Simulation summary

Crystal, Symmetry, Case, Theory, Result, experiment
Sb2Te3, Pnma, treated as non-magnetic, r²SCAN+rVV10, energy of formation -0.10 eV/atom, "Sb2Te3 (rhombohedral, R-3m): formation enthalpy = -56.5 kJ/mol (298 K)"
Al4BeS7, C2/m, -, Boltzmann equation in the hybrid HSE06, "share of the lattice thermal conductivity that is tunnelling between modes at 300 K by the Boltzmann equation in HSE06 18.94 %; ratio of the best direction's lattice thermal conductivity to the worst's at 300 K by the Boltzmann equation in HSE06 2.11; lattice thermal conductivity in its worst direction at 300 K by the Boltzmann equation in HSE06 2.23 W/(m K); mean width of the phonons, as a share of their frequency, at 300 K by the Boltzmann equation in HSE06 3.49 %; mean lattice thermal conductivity in HSE06 at 300 K 3.3 W/(m K)", -
Bi3LiS5, P-1, -, r²SCAN+rVV10, volume 24.9 Å³/atom, -
Ca2LaY5Te8, P4/mmm, -, "r²SCAN+rVV10, from the optical spectrum", plasma energy of the free electrons 4.67 eV, -
Cs3Ge, P1, "wavelength: 555, thickness: 200", "r²SCAN, for the best-conducting or the mean polarisation", energy of the lowest plasmon for the best-conducting or the mean polarisation 1.47 eV, -
wurtzite AlAs, P63mc, -, r²SCAN+rVV10, density 3.72 g/cm³; energy above competing phases 6 meV/atom; cohesive energy 4.00 eV/atom, "AlAs (F-43m): cohesive energy = 178.1 kcal/mol, or 3.862 eV per atom (atomization energy per formula unit); AlAs (phase not stated): density = 3760 kg/m³, or 3.76 g/cm³ (4 K)"
NaPd4Sn4, I4/m, -, r²SCAN, energy of formation -0.36 eV/atom, -
As4Cd2GeSi, I-4, -, HSE06+D3, calculated least direct gap 1.22 eV; calculated band gap with spin-orbit coupling 1.16 eV; density 5.50 g/cm³; energy above competing phases 0 meV/atom, -
MoNa2O6V, P1, -, r²SCAN+U, volume 11.1 Å³/atom, -
CuBTe2, I-42d, carriers: holes, "full matrix elements in PBEsol, on HSE06's bands", hole mobility from full matrix elements 3400 cm²/(V s), -
Nb6InSn, Pm-3, gap: HSE06, "Meep, on PBEsol", mask's difference in best focus between two pitches 8.9 nm; contrast of the mask's dense lines 92.7 %, -
Ca2LuSSe2, P-3m1, -, r²SCAN, net moment 0.00 μB/atom, -
HMo4N3, P6_3/mmc, -, PBEsol, volume 9.7 Å³/atom, -
AuPSi, R3m, temperature: 300, "Boltzmann equation in PET-MAD, on a structure that the potential relaxed and DFT didn't", "mean lattice thermal conductivity at 300 K by the Boltzmann equation in a learned potential 22.97 W/(m K); lattice thermal conductivity in its best direction at 300 K by the Boltzmann equation in a learned potential 23.81 W/(m K); lattice thermal conductivity in its worst direction at 300 K by the Boltzmann equation in a learned potential 22.54 W/(m K); ratio of the best direction's lattice thermal conductivity to the worst's at 300 K by the Boltzmann equation in a learned potential 1.06; mean lattice thermal conductivity with one isotope of each element at 300 K by the Boltzmann equation in a learned potential 23.19 W/(m K); mean width of the phonons, as a share of their frequency, at 300 K by the Boltzmann equation in a learned potential 3.90 %", -
SeTe, P4/nmm, -, r²SCAN+rVV10, energy of formation 0.19 eV/atom, -
BaO3Si, C2/c, (100) surface plane, r²SCAN, surface energy 0.70 J/m2, -